Computed values

Crystal	System	Theory	Bond length C-Si (at the defect) [Å]	Net spin moment [μB]
α-quartz silicon(IV) oxide	substitutional germanium impurity at the silicon site neighboring a substitutional carbon impurity at the oxygen site, q = -1, point group C1	DFT-r2SCAN	1.767	1
corundum (aluminium oxide)	substitutional silicon impurity at the aluminum site neighboring a substitutional carbon impurity at the oxygen site, q = -1, point group C1	DFT-r2SCAN	1.721	0